When the band of the symmetric C-H stretch of CH3 bonded to Si (2 modes per cell) at the reacting site after the step O-H* + SiMe3(OEt) → O-SiMe2(OEt)* + CH4 on amorphous SiO$_2$ surface with 4.1 OH groups per nm² (1.5 nm² cell) is calculated with DFT-PBEsol (remark: one small patch, and a learned potential made the glass; the product may have lower forms), the average length of the stretching bonds is 1.103 Å.
When the band of the Ga-O stretch of OH bonded to Ga and Hf (one mode per cell) at the reacting site after the step O-H* + HfCl4 → O-HfCl3* + HCl on amorphous InGaZnO$_4$ surface with 6.9 OH groups per nm² (1.2 nm² cell) is calculated with rev-vdW-DF2 (remark: one small patch, and a learned potential made the glass; the product may have lower forms), the average length of the stretching bonds is 1.935 Å.
When the band of the Ge-S stretch of S bonded to Ge and Mo (one mode per cell) at the reacting site after the step S-H* + MoO2Cl2 → S-MoO2Cl* + HCl on Ge(100)-(2×1) surface made up of H–Ge–Ge–SH dimers with all SH groups on one side of the row (1.3 nm² cell) is calculated with rev-vdW-DF2 (remark: the product may have lower forms), the average length of the stretching bonds is 2.322 Å.
We ran DFT-PBEsol on the band of the N-C stretch of CH2 bonded to C and N (mixed with the C-C stretch of CH3 bonded to C; the lower in wavenumber of 2 such; one mode per cell) at the reacting site after the step Si-H* + Hf(NEt2)4 → Si-Hf(NEt2)3* + HNEt2 on dimerized Si(100) slab (2×1 reconstruction, one terminal H per dimer atom) (1.2 nm² cell) (remark: the product may have lower forms) and found that its average length of the stretching bonds is 1.456 Å.
When the band of the symmetric Rh-O stretch of O bonded to three Rh (2 modes per cell) at the reacting site after the step O2 → O* + O* (O2 dissociates at its O-O bond) on adsorbate-free Rh(111) (1.0 nm² cell) is calculated with DFT-PBEsol (remark: the product may have lower forms), the average length of the stretching bonds is 1.978 Å.
We ran r2SCAN+rVV10 on the band of the C-C stretch of CH bonded to two C and Ru (the 3rd highest in wavenumber of 4 such; one mode per cell) at the reacting site after the step RuCp2 → Ru(C5H5)* + C5H5* on Ru(0001) surface with a (2×2) overlayer of O in hcp hollows at 0.25 ML coverage (1.0 nm² cell) (remark: the product may have lower forms) and found that its average length of the stretching bonds is 1.429 Å and its interatomic force constant along the bond axis, from the Cartesian Hessian is 27.9 eV/Å².
We ran DFT-PBEsol on the band of the antisymmetric Al-N stretch of NH bonded to three Al (9 modes per cell) on AlN(10$\bar{1}$0) surface with each top-layer Al capped by one OH and each top-layer N by one H (0.9 nm² cell) and found that its average length of the stretching bonds is 1.893 Å.
When the band of the O-H stretch of OH bonded to two Al (the higher in wavenumber of 2 such; 2 modes per cell) at the reacting site before the step O-H* + HfBr4 → O-HfBr3* + HBr on OH-terminated α-Al$_2$O$_3$(0001) with 15.3 bridging OH nm⁻² (1.4 nm² cell) is calculated with rev-vdW-DF2, the average length of the stretching bonds is 0.968 Å.
We ran rev-vdW-DF2 on the band of the symmetric Si-O stretch of O bonded to C and Si (mixed with the Si-C stretch of CH2 bonded to C and Si; skeletal bend at Si bonded to C, N and two O; the higher in wavenumber of 2 such; one mode per cell) at the reacting site after the step N-H* + Si(nPr)(OMe)3 → N-Si(nPr)(OMe)2* + MeOH on β-Si$_3$N$_4$(0001) covered with NH$_2$ (6.0 nm⁻²) and NH (6.0 nm⁻²) (1.5 nm² cell) (remark: the product may have lower forms) and found that its average length of the stretching bonds is 1.671 Å.
When the band of the Mo-O stretch of O bonded to Mo (one mode per cell) at the reacting site after the step MoO2Cl2 → MoO2Cl* + Cl* on GaN(10$\bar{1}$0) (bare) (1.0 nm² cell) is calculated with r2SCAN+rVV10 (remark: the product may have lower forms), the average length of the stretching bonds is 1.665 Å and the interatomic force constant along the bond axis, from the Cartesian Hessian is 52.6 eV/Å².
When the band of the symmetric Mo-C stretch of CH bonded to two C and Mo (mixed with the symmetric Mo-C stretch of CH bonded to two C and two Mo; one mode per cell) at the reacting site after the step C5H5* → C5H4* + H* (earlier: Cp is adsorbed alone) on adsorbate-free Mo(110) (1.1 nm² cell) is calculated with DFT-PBEsol (remark: the product may have lower forms), the average length of the stretching bonds is 2.291 Å.
We ran r2SCAN+rVV10 on the band of the antisymmetric Hf-O stretch of O bonded to two Hf (one mode per cell) at the reacting site before the step (O)2HfCl2* + H2O → (O)2HfCl(OH)* + HCl (earlier: HfCl4 binds at O-H and loses Cl as HCl, then the grafted group loses Cl as HCl to another O-H) on hydroxylated monoclinic HfO2(-111), with 2.3 terminal OH and 2.3 bridging OH per nm² (1.3 nm² cell) and found that its average length of the stretching bonds is 1.920 Å and its interatomic force constant along the bond axis, from the Cartesian Hessian is 21.0 eV/Å².